DFT results

LMBJ predicts that GaAl6NAs6 in Cm (+2.4% uniaxial strain along [100], other dimensions held) has a calculated band-gap energy of 0.9 eV.